Calculated properties

formula; symmetry; method; electronic DOS in a window of about ±0.4 eV centered on the Fermi energy [states/eV per atom]
intermetallic TaPt4; I4/m; r²SCAN-L; 0.978